Calculated properties

Task: estimate the HSE06 on r²SCAN+rVV10 geometries result for polar orthorhombic (Pca21) ZrO2 with Lu on 6.25% of the cation sites and compensating vacancies on 1.56% of the O sites (uniform cation-plane-crossing switching path through Pbcm (oxygen crosses), (001) film, ε_biax = 0%, one quasirandom Zr30Lu2O63 cell).
Answer: calculated bandgap (at the transition state) 4.57 eV

Task: estimate the HSE06 on r²SCAN geometries result for an O atom (bonded to 2 In and 2 Ga; 3.11 Å from the defect) at an O vacancy (charge 0; the missing O was bonded to 2 Ga and 1 Zn; nearest metals Ga at 1.6 Å, Ga at 1.7 Å, Zn at 2.7 Å, Ga at 3.4 Å and Zn at 3.5 Å) in amorphous InGaZnO_x (In/Ga/Zn molar ratio 2/3/1) (remark: such values missed their lab check; a learned potential made the glass).
Answer: C_Q(¹⁷O) 3.81 MHz

Q: What does RPBE on r²SCAN geometries give for an W atom inserted into amorphous Ni55W45 (optimized from starting points in the largest free-volume pockets, avg. over sites) (remark: the same calculation in r2SCAN missed its lab check; a learned potential made the glass; single hops understate the barrier to diffusion)?
A: The migration barrier of the lowest-energy single hop, relative to its starting site is 1.79 eV.

Task: estimate the DD-r²SCAN result for the (V_O–Ag_Zn) defect complex in B4 ZnO (spin-polarized, total moment 0 μB at charge state +1 and 1 μB at charge state 0) (remark: one charge is never the lowest (negative U); such barriers missed their lab check, and real ones can be far lower).
Answer: classical hole capture barrier at charge 0 from the configuration coordinate diagram 0.51 eV

Q: What does HSE06 give for interstitial H near the Si(001)/HfO2 interface (0.8 Å into the amorphous HfO2 from interface 2, the lower (001) face of Si against HfO2, bonded to 1 O at charge +1, bonded to 2 Hf at charge -1, Fermi level at the VBM of Si, against H2 molecules) (remark: one site in one model; its depth differs with its charge; not checked against measurements)?
A: The E_f (q = -1) is 1.08 eV.

Task: estimate the HSE06 on r²SCAN geometries result for an O atom (bonded to 2 In and 1 Ga; 3.99 Å from the defect) at an O vacancy with one H 3.7 Å away (charge -1; as H on metal; the missing O was bonded to 1 In, 1 Ga and 2 Zn; the metals nearest to the vacant site are Ga at 1.2 Å, Ga at 1.7 Å, Ga at 2.8 Å, Zn at 3.0 Å and In at 3.3 Å) in InGaZnO4 quenched into the amorphous state at 3 K ps⁻¹ (remark: such values missed their lab check; a learned potential made the glass; it may ionize in a larger cell; metals trap two of the electrons, and in HSE06 such forms are almost never as stable as charge +1).
Answer: C_Q(¹⁷O) 5.03 MHz

Q: What does r2SCAN give for a Ga atom (bonded to 4 O; 3.76 Å from the defect) at an O vacancy with one H 2.0 Å away (charge -1; as H on metal; the missing O was bonded to 3 In and 1 Ga; the metals nearest to the vacant site are Ga at 1.8 Å, In at 1.8 Å, In at 2.2 Å, In at 2.4 Å and Ga at 3.8 Å) in amorphous InGaZnO_x (In/Ga/Zn molar ratio 3/2/1) (remark: such values missed their lab check; a learned potential made the glass; it may ionize in a larger cell; metals trap two of the electrons, and in HSE06 such forms are almost never as stable as charge +1)?
A: The ⁷¹Ga quadrupolar coupling constant C_Q is -22.4 MHz and the ηQ is 0.40.

Q: What does RPBE on rescaled rev-vdW-DF2 geometries give for outdiffusion of sulfur at the IrSi(011) surface with Si termination (a, b, c labelled so that b < a < c, 1.3 S atoms per square nanometre, from the lowest-energy site no deeper than 2.15 Å to the lowest-energy site on the surface) (remark: not checked against measurements; metastable, as a structure with a displaced host atom lies over 1 eV lower; a whole plane shifted sideways, so it may depend on the slab's size; a lower route may have been missed; the saddle leads to a state with a displaced host atom)?
A: The ZPE-uncorrected overall barrier is 0.48 eV.

Q: What does r2SCAN give for an O atom (bonded to 2 Ga and 1 Zn; 2.88 Å from the defect) at an O vacancy (charge 0; the missing O was bonded to 1 In and 2 Ga; nearest metals Ga at 1.6 Å, Ga at 1.6 Å, In at 2.9 Å, Ga at 3.1 Å and Zn at 3.1 Å) in amorphous InGaZnO_x (In/Ga/Zn molar ratio 1/2/1) (remark: such values missed their lab check; a learned potential made the glass)?
A: The C_Q(¹⁷O) is -4.95 MHz and the ηQ is 0.58.

Q: What does r²SCAN+rVV10 give for the band of the antisymmetric deformation of SiH3 bonded to Si (2 modes per cell) at the reacting site after the step Si2H6(g) → Si2H5* + H* (at neighbouring atoms of two dimers in one row (bare Ge and bare Ge)) on bare Ge(001)-2×1 (2.6 nm² supercell) (remark: not checked against measurements; the product may have lower forms)?
A: The IR band intensity per simulation cell (electric field along the surface normal) is 56 km/mol.

Q: What does ωB97M-V//ωB97X-D3(BJ) give for the gas-phase oxidative addition of CH3OH to CuI to form CuH(CH3O)I (remark: this method missed its lab check on transition metals' reaction enthalpies; a species has a lower, rearranged form; a species is a high-lying triplet, not what would really form)?
A: The ΔH_rxn at 298 K is 236.7 kJ mol⁻¹, the Gibbs free energy of the products relative to the reactants at 100 °C and 1 bar is 275.1 kJ mol⁻¹, the Gibbs free energy of the products relative to the reactants at 200 °C and 1 bar is 286.0 kJ mol⁻¹, the Gibbs free energy of the products relative to the reactants at 300 °C and 1 bar is 296.6 kJ mol⁻¹ and the Gibbs free energy of the products relative to the reactants at 400 °C and 1 bar is 307.1 kJ mol⁻¹.

Task: estimate the HSE06 result for a Ga dangling bond (backed by two As and one O) with Mg in place of the Ga near the interface of Al2O3 on cation-terminated In0.5Ga0.5As(001) (0.3 Å inside In0.5Ga0.5As from interface 2, where its bottom cation-terminated (001) surface meets Al2O3) (remark: one site in one model; shallow levels aren't counted; the defect moves or rebonds away from this site).
Answer: defect charge q stable over the whole In0.5Ga0.5As bandgap 0.00 e

Task: estimate the r2SCAN result for an O atom (neighbours Zn at 1.97 Å (which has 4 O), Zn at 2.02 Å (4 O), In at 2.15 Å (5 O), In at 2.32 Å (5 O)) in amorphous In-Zn oxide (In:Zn = 1:1) (defect-free, quenched sample 5) (remark: not checked against measurements; a learned potential made the glass).
Answer: initial-state O 1s binding energy relative to the average for oxygen in the defect-free film 0.17 eV

Task: estimate the rev-vdW-DF2 result for adsorbed AlFI2 on Al-terminated Ni2Al3(10-11).
Answer: shortest bond from adsorbate Al to surface Al 2.53 Å, smallest bond length between I of the adsorbate and Al of the surface 2.78 Å, d_Al–F of the adsorbed species 1.67 Å and d_Al–I of the adsorbed species 2.74 Å

Task: estimate the finite-field PBEsol result for those unreacted N-H bonds that were held in place (20 per cell) around the step N-H* + Ru(EtCp)(dmpd) → N-Ru(EtCp)* + Hdmpd (dmpd = 2,4-dimethylpentadienyl) on β-Si3N4(0001) with 6.0 NH2 and 6.0 NH per nm² (1.5 nm² cell) (remark: not checked against measurements; each bond is taken as a local mode).
Answer: total infrared stretching intensity before the reaction step, polarised perpendicular to the surface 212 km/mol

Q: What does RPBE on rescaled r²SCAN geometries give for cleavage along a (100) plane doped with Cd at Cu sites in Cu [No. 225] (1 Cd per 4 primitive in-plane unit cells (planar density 3.92 × 10¹⁴ cm⁻²), electrically neutral cell, fracture plane between layers initially 1.79 Å apart) (remark: not checked against measurements)?
A: The rigid ΔW_sep per Cd atom (doped minus pure crystal) is -0.61 eV, the peak cohesive stress in unrelaxed cleavage, approximated by the stress at r2SCAN's peak-stress opening is 15.7 GPa and the relative change in peak traction compared with the pure crystal, estimated at the r2SCAN peak opening is -13.7 %.

Q: What does r²SCAN+rVV10 give for one Xe atom in a-GeSe2 (static structure, most stable location in one simulation box, center-to-nearest-atom distance in undisturbed glass: 3.24 Å, shortest contact: Xe···Se 3.78 Å) (remark: a learned potential made the glass)?
A: The net Bader charge of the xenon atom is -0.01 e, the maximum displacement magnitude among the glass matrix atoms is 0.62 Å and the E_strain (glass) is 0.14 eV.

Task: estimate the r²SCAN with semicore states result for an O atom (bonded to 4 In at 2.13 to 2.26 Å) in a-InZnO (In:Zn = 5:1) (non-defective cell, melt-quench realization 3) (remark: such values missed their lab check; a learned potential made the glass).
Answer: C_Q(¹⁷O) 2.52 MHz

Q: What does RPBE ΔSCF on r²SCAN+rVV10 geometries give for a Si atom (bonded to 3 Cl and Si) of intact adsorbed Si2Cl6 on bare Al(111) (coverage 0.91 per nm²) (remark: its lab check passed, but had no case like this; partly dissociated, with a bond stretched by over 18%; at best metastable, as a reacted form is lower)?
A: The Si 2p3/2 BE (vs. EF, one-point calibration to experiment) is 102.24 eV.

Task: estimate the HSE06 on r²SCAN geometries result for an O atom (bonded to 1 In, 1 Ga and 1 Zn; 3.18 Å from the defect) at an O vacancy holding one H (charge -1; as H on metal; the missing O was bonded to 1 Ga and 2 Zn; nearest metals Zn at 1.6 Å, Ga at 1.6 Å, Zn at 2.6 Å, Zn at 2.7 Å and Zn at 3.4 Å) in amorphous InGaZnO_x (In/Ga/Zn molar ratio 2/1/1) (remark: such values missed their lab check; a learned potential made the glass; it may ionize in a larger cell; metals trap two of the electrons, and in HSE06 such forms are almost never as stable as charge +1).
Answer: C_Q(¹⁷O) 4.45 MHz

Task: estimate the HSE06 result for oxygen vacancy (V_O) in amorphous gallium tin zinc oxide with Ga:Sn:Zn = 1:2:4 (remark: a learned potential made the glass; not checked against measurements).
Answer: standard deviation across sites of the minimum activation energy for a single vacancy jump, in the +2 charge state 0.36 eV

Q: What does HSE06 give for an O vacancy near the interface of HfO2 on Ge(001) (3.5 Å into the amorphous HfO2 from interface 2, the lower (001) face of Ge against HfO2, at a site bonded to 3 Hf) (remark: one site in one model; shallow levels aren't counted; the defect moves or rebonds away from this site; a lower structure may be missing)?
A: The most stable defect charge state with the Fermi energy at the top of the germanium valence band is 2 e and the stable charge state with the Fermi level at the conduction band minimum of Ge is 0.00 e.

Q: What does r2SCAN give for a Ga atom (bonded to 4 O; 3.85 Å from the defect) at interstitial H (charge -1; as a hydroxyl; nearest metals Zn at 2.2 Å, Ga at 2.5 Å, Zn at 2.5 Å, Zn at 2.7 Å and Ga at 3.0 Å) in a-GaZnO (Ga:Zn = 1:1) (remark: such values missed their lab check; a learned potential made the glass; metals trap two of the electrons)?
A: The ⁷¹Ga quadrupolar coupling constant C_Q is -14.1 MHz and the ηQ is 0.83.

Q: What does r2SCAN give for a Zn atom (bonded to 4 O; 2.59 Å from the defect) at interstitial H (charge +1; as a hydroxyl; nearest metals Zn at 2.4 Å, Zn at 2.5 Å, Zn at 2.6 Å, Zn at 3.2 Å and Zn at 3.2 Å) in amorphous Ga-Zn oxide (Ga:Zn = 1:2) (remark: not checked against measurements; a learned potential made the glass; without the cell's charged background, about 0.2 eV higher per unit of positive charge; with the core hole its sign may differ)?
A: The initial-state Zn 1s binding energy relative to the average for zinc in the defect-free film is -0.16 eV and the defect-induced initial-state shift in the Zn 1s binding energy of the same atom is -0.04 eV.

Q: What does RPBE on r²SCAN geometries give for dissolved Bi in Au [Fm-3m] (remark: the same calculation in r2SCAN missed its lab check on differences between solutes)?
A: The activation energy for vacancy-mediated diffusion at equilibrium, referenced to the most stable site is 0.54 eV.

Q: What does PBEsol ΔSCF on r²SCAN+rVV10 geometries give for a surface Si atom (bonded to H and 3 Si; 1.1 Å below the adsorbate-free surface's top heavy atom) beside reacted HCl (split into Cl (on Si) and H (on Si)) on clean Si(111)-(2×2) adatom–rest-atom surface (adsorbate coverage of 0.65 per nm²) (remark: the real surface's full reconstruction is left out; other products may be lower)?
A: The Si 2p3/2 binding energy (referenced to the vacuum level of the adsorbate-free surface, calibrated to one measured line) is 104.38 eV and the Si 2p3/2 chemical shift referenced to the substrate's own Si 2p3/2 line is 0.15 eV.

Task: estimate the r²SCAN+rVV10 result for an O vacancy near the interface of amorphous HfO2 on single-layer WSe2 (a-HfO2 side, 3.2 Å from interface 1, site with 3 Hf nearest neighbors) (remark: one site in one model; shallow levels aren't counted; a nearby site is lower; a lower state of another sort isn't counted; the defect moves or rebonds away from this site; a lower structure may be missing).
Answer: equilibrium charge state at EF = E_VBM of monolayer WSe2 2 e and stable charge state with the Fermi level at the conduction band minimum of monolayer WSe2 1 e

Task: estimate the r²SCAN+rVV10 result for a Na monomer on Ir(111) (remark: this method missed its lab check on metal adatoms).
Answer: adatom adsorption energy, E_ads = E(slab+atom) − E(slab) − E(atom) -2.853 eV

Q: What does PBEsol + non-self-consistent spin-orbit coupling on rescaled r²SCAN geometries give for a free-standing 0.69 nm thick (100) film of NbAs [I41md] (4 atomic layers, with 2.4 N atoms/nm² adsorbed in an ordered layer on the top face, 300 K, current along [010]) (remark: not checked against measurements; functionals differ widely on its moments; run without spin, though it may be magnetic)?
A: The ballistic conductance normalised to width is 2.75 G₀/nm, the area-specific ballistic conductance G_bal/A is 0.310 ×10¹⁵ S/m², the ratio of ballistic conductance per cross-sectional area to that of the bulk is 6.68, the conductivity relative to bulk at the same constant relaxation time is 2.29 and the ballistic conductance normalized to the clean-film value in the same crystallographic direction is 0.672.

Task: estimate the r²SCAN-D4//ωB97X-D3(BJ) result for the product complex of the gas-phase ligand exchange WOCl4 + Ga(CH3)3 → WO(CH3)Cl3 + Ga(CH3)2Cl (singlet) (remark: not checked against measurements).
Answer: enthalpy change from the free reactants at 298 K -100.4 kJ mol⁻¹

Q: What does r²SCAN on r²SCAN+rVV10 geometries give for reacted PCl3 (split into Cl2P (on O and Zr) and Cl (on Zr)) on clean m-ZrO2(-111) (adsorbate coverage of 0.75 per nm²) (remark: other products may be lower)?
A: The adsorbate-induced VL shift vs. the surface before adsorption is 0.18 eV.

Task: estimate the r²SCAN+rVV10 result for one nitrogen atom on free-standing monolayer hexagonal BN with a 21.8° tilt boundary made of pentagons and heptagons, with B–B bonds (relaxed defect asymmetric between its two sides, one designated the upper) (remark: bonds of the sheet break open; only between two bound sites, not for getting free; leaving the opening costs more; changing places with one of the sheet's atoms may be far easier).
Answer: zero-point correction to the barrier to pass through the sheet from where it lands (from above) 0.01 eV